Relaxed structures from a DFT study of Hf on Ge's site next to interstitial H in GeO2 (P3121)

They can include metastable forms, forms that only their symmetry keeps from distorting, and reference structures, such as a clean host or a free molecule. Many lattices were held, and may come from another functional. Learned potentials proposed many of the starting structures, and made any amorphous part.

A supercell with the defect (23 Ge, 1 H, 1 Hf and 48 O atoms, charge +1), relaxed in r2SCAN:
73
Lattice="0 -8.6383 -5.6746 0 8.6383 -5.6746 9.9746 0 5.6746" pbc="T T T"
Ge 2.244 -0.015 -9.46
O 1.194 -1.33 -8.968
O 3.24 0.389 -8.08
O 0.764 -3.95 -8.031
Ge 1.373 -2.38 -7.567
Ge 3.861 1.942 -7.576
O 3.05 -2.556 -7.075
O 5.512 1.661 -7.068
O 0.531 1.715 -7.032
O 0.632 6.942 -6.365
O 5.562 -1.778 -6.205
O 0.553 -1.709 -6.165
O 3.038 2.615 -6.182
Ge 1.371 -6.32 -5.696
Ge 3.879 -1.933 -5.659
Ge 1.394 2.367 -5.652
Ge 6.313 2.378 -5.685
O 5.642 3.934 -5.255
O 0.748 -4.745 -5.239
O 3.354 -0.344 -5.186
O 0.766 3.903 -5.123
O 8.215 -0.183 -5.006
O 1.222 -7.321 -4.268
O 8.699 -3.119 -4.28
O 3.715 -2.977 -4.27
O 1.236 1.28 -4.288
O 3.633 5.636 -4.329
O 6.094 1.419 -4.226
Ge 4.593 4.25 -3.894
Ge 4.758 -4.291 -3.764
Ge 2.316 0.003 -3.813
Ge 7.156 0.155 -3.658
O 1.335 -1.382 -3.397
O 3.725 -5.607 -3.268
O 6.236 -1.279 -3.257
O 3.598 2.947 -3.319
O 8.727 3.018 -3.263
H 8.298 5.998 -2.673
O 5.592 4.683 -2.505
O 0.823 -3.952 -2.411
O 5.81 -3.903 -2.42
O 3.272 0.359 -2.388
O 8.121 0.485 -2.241
Ge 6.07 6.281 -2.086
Ge 1.547 -2.407 -1.999
Ge 6.39 -2.35 -1.871
Ge 3.861 1.931 -1.906
Ge 8.811 -6.752 -1.834
Ge 8.859 2.009 -1.83
O 7.857 6.086 -1.767
O 3.174 -2.647 -1.45
O 5.527 1.765 -1.409
O 8.03 -2.61 -1.308
O 0.486 1.594 -1.347
O 7.976 -6.015 -0.482
O 5.559 -1.681 -0.48
O 3.013 2.59 -0.526
O 8.007 2.765 -0.498
Ge 3.894 -1.926 -0.018
Ge 6.353 2.453 -0.023
Hf 8.815 6.781 -0.049
Ge 8.884 -1.916 0.05
O 3.223 -0.397 0.483
O 5.699 3.988 0.474
O 8.261 -0.384 0.601
O 6.21 1.403 1.374
O 8.802 -2.972 1.496
Ge 9.824 -4.381 1.871
Ge 7.17 0.058 1.896
Ge 9.737 4.238 1.951
O 6.017 -1.219 2.281
O 8.725 2.895 2.417
O 8.114 0.337 3.362

A supercell with the defect (23 Ge, 1 H, 1 Hf and 48 O atoms, charge +1), relaxed in HSE06:
73
Lattice="0 -8.6383 -5.6746 0 8.6383 -5.6746 9.9746 0 5.6746" pbc="T T T"
Ge 2.248 -0.018 -9.46
O 1.209 -1.319 -8.945
O 3.24 0.409 -8.099
O 0.762 -3.929 -8.04
Ge 1.363 -2.374 -7.56
Ge 3.858 1.945 -7.581
O 3.025 -2.55 -7.058
O 5.489 1.66 -7.053
O 0.507 1.726 -7.015
O 0.611 6.927 -6.384
O 5.542 -1.795 -6.222
O 0.525 -1.723 -6.175
O 3.017 2.604 -6.205
Ge 1.36 -6.333 -5.699
Ge 3.875 -1.947 -5.662
Ge 1.392 2.357 -5.654
Ge 6.304 2.354 -5.682
O 0.741 -4.772 -5.228
O 3.361 -0.371 -5.175
O 5.643 3.899 -5.239
O 0.772 3.877 -5.102
O 8.211 -0.223 -4.998
O 3.642 5.614 -4.351
O 1.237 -7.338 -4.286
O 8.719 -3.138 -4.292
O 3.733 -2.993 -4.286
O 1.262 1.264 -4.309
O 6.112 1.388 -4.239
Ge 4.601 4.247 -3.897
Ge 4.766 -4.292 -3.763
Ge 2.33 -0.002 -3.818
Ge 7.166 0.139 -3.658
O 1.358 -1.374 -3.389
O 3.75 -5.602 -3.258
O 3.619 2.956 -3.31
O 6.256 -1.279 -3.23
O 8.747 3.032 -3.248
H 8.291 5.99 -2.668
O 5.591 4.709 -2.526
O 0.834 -3.937 -2.434
O 5.8 -3.886 -2.427
O 3.275 0.378 -2.406
O 8.124 0.504 -2.26
Ge 6.066 6.292 -2.095
Ge 1.54 -2.402 -2.005
Ge 6.383 -2.354 -1.86
Ge 3.854 1.936 -1.91
Ge 8.801 -6.753 -1.835
Ge 8.853 2.016 -1.833
O 7.844 6.093 -1.774
O 3.152 -2.633 -1.442
O 5.504 1.783 -1.398
O 8.004 -2.614 -1.281
O 0.459 1.593 -1.331
O 7.952 -6.044 -0.493
O 5.535 -1.7 -0.486
O 2.985 2.575 -0.549
O 7.985 2.756 -0.518
Hf 8.812 6.757 -0.052
Ge 3.883 -1.938 -0.019
Ge 6.346 2.452 -0.028
Ge 8.873 -1.93 0.057
O 3.215 -0.426 0.498
O 5.707 3.972 0.493
O 8.248 -0.414 0.612
O 6.225 1.393 1.35
O 8.817 -2.98 1.494
Ge 9.832 -4.38 1.871
Ge 7.167 0.058 1.888
Ge 9.749 4.233 1.957
O 6.021 -1.205 2.293
O 8.744 2.906 2.438
O 8.105 0.356 3.34

A supercell with the defect (23 Ge, 1 H, 1 Hf and 48 O atoms, charge +1), relaxed in PBEsol:
73
Lattice="0 -8.6383 -5.6746 0 8.6383 -5.6746 9.9746 0 5.6746" pbc="T T T"
Ge 2.244 -0.01 -9.455
O 1.181 -1.323 -8.965
O 3.243 0.383 -8.068
O 0.749 -3.946 -8.019
Ge 1.364 -2.372 -7.559
Ge 3.868 1.945 -7.575
O 3.049 -2.562 -7.079
O 5.525 1.652 -7.075
O 0.546 1.713 -7.038
O 0.625 6.956 -6.363
O 5.572 -1.784 -6.202
O 3.054 2.621 -6.17
O 0.554 -1.701 -6.143
Ge 1.372 -6.318 -5.697
Ge 3.881 -1.937 -5.659
Ge 6.315 2.373 -5.682
Ge 1.403 2.366 -5.647
O 5.643 3.939 -5.264
O 0.751 -4.731 -5.243
O 3.366 -0.336 -5.194
O 0.781 3.913 -5.125
O 8.212 -0.183 -5.019
O 1.215 -7.31 -4.257
O 8.696 -3.116 -4.309
O 3.712 -2.972 -4.256
O 1.231 1.277 -4.281
O 3.624 5.639 -4.316
O 6.091 1.422 -4.212
Ge 4.592 4.245 -3.897
Ge 4.765 -4.289 -3.762
Ge 2.325 0.001 -3.815
Ge 7.165 0.154 -3.657
O 1.335 -1.386 -3.406
O 3.722 -5.608 -3.275
O 6.237 -1.283 -3.26
O 3.585 2.94 -3.33
O 8.727 3.015 -3.265
O 5.591 4.672 -2.499
O 0.835 -3.959 -2.389
O 5.817 -3.912 -2.408
O 3.277 0.349 -2.377
O 8.133 0.474 -2.232
Ge 6.066 6.282 -2.097
Ge 1.55 -2.398 -1.993
Ge 6.389 -2.348 -1.865
Ge 3.862 1.932 -1.907
Ge 8.81 -6.74 -1.834
Ge 8.865 2.008 -1.825
O 7.86 6.1 -1.811
O 3.184 -2.647 -1.45
O 0.493 1.597 -1.358
O 5.537 1.762 -1.42
O 8.036 -2.621 -1.302
O 7.985 -6.005 -0.468
O 5.567 -1.673 -0.464
O 3.023 2.597 -0.518
O 8.017 2.767 -0.485
Hf 8.796 6.781 -0.084
Ge 3.895 -1.923 -0.01
Ge 6.352 2.457 -0.025
Ge 8.876 -1.911 0.06
O 3.22 -0.385 0.478
O 5.703 4.002 0.465
O 8.254 -0.372 0.604
O 6.195 1.416 1.385
O 8.803 -2.966 1.524
Ge 9.84 -4.385 1.886
Ge 7.158 0.066 1.905
Ge 9.736 4.247 1.945
O 5.986 -1.208 2.271
O 8.715 2.901 2.408
H 8.299 -2.64 2.918
O 8.11 0.34 3.374

A supercell with the defect (23 Ge, 1 H, 1 Hf and 48 O atoms, charge +1), relaxed in RPBE:
73
Lattice="0 -8.6383 -5.6746 0 8.6383 -5.6746 9.9746 0 5.6746" pbc="T T T"
Ge 2.238 -0.007 -9.46
O 1.153 -1.332 -8.994
O 3.246 0.357 -8.052
O 0.766 -3.977 -8.012
Ge 1.37 -2.378 -7.57
Ge 3.872 1.938 -7.575
O 3.07 -2.573 -7.095
O 5.545 1.646 -7.082
O 0.568 1.693 -7.054
O 0.67 6.976 -6.328
O 0.576 -1.664 -6.15
O 5.583 -1.745 -6.181
O 3.069 2.653 -6.165
Ge 1.393 -6.296 -5.694
Ge 3.874 -1.917 -5.655
Ge 1.402 2.388 -5.653
Ge 6.33 2.398 -5.684
O 5.665 3.981 -5.265
O 0.776 -4.694 -5.246
O 3.351 -0.303 -5.197
O 0.772 3.954 -5.147
O 8.232 -0.138 -5.017
O 8.66 -3.099 -4.268
O 3.676 -2.97 -4.254
O 1.192 1.303 -4.269
O 3.605 5.656 -4.309
O 1.196 -7.298 -4.249
O 6.066 1.436 -4.211
Ge 4.588 4.255 -3.894
Ge 4.751 -4.292 -3.773
Ge 2.293 0.014 -3.807
Ge 7.151 0.16 -3.657
O 1.289 -1.38 -3.399
O 3.693 -5.619 -3.292
O 6.208 -1.292 -3.29
O 3.564 2.944 -3.334
O 8.698 3.002 -3.287
O 5.602 4.649 -2.478
O 0.813 -3.974 -2.372
O 5.829 -3.944 -2.413
O 3.274 0.332 -2.366
O 8.138 0.442 -2.219
Ge 6.066 6.274 -2.074
Ge 1.552 -2.406 -1.987
Ge 6.4 -2.36 -1.882
Ge 3.874 1.927 -1.906
Ge 8.828 -6.747 -1.832
Ge 8.873 1.996 -1.831
O 7.874 6.067 -1.762
O 3.203 -2.668 -1.461
O 0.528 1.588 -1.369
O 5.561 1.73 -1.425
O 8.064 -2.631 -1.332
O 8.013 -5.966 -0.468
O 5.592 -1.651 -0.472
O 3.057 2.63 -0.505
O 8.04 2.787 -0.482
Ge 3.908 -1.908 -0.017
Ge 8.885 -1.895 0.048
Ge 6.364 2.462 -0.024
Hf 8.829 6.804 -0.048
O 5.709 4.026 0.445
O 3.247 -0.348 0.471
O 8.273 -0.335 0.589
O 6.176 1.421 1.4
O 8.768 -2.965 1.507
Ge 9.819 -4.381 1.876
Ge 7.163 0.066 1.908
Ge 9.721 4.248 1.947
O 5.989 -1.225 2.271
O 8.694 2.886 2.392
H 8.302 -2.641 2.987
O 8.132 0.311 3.39
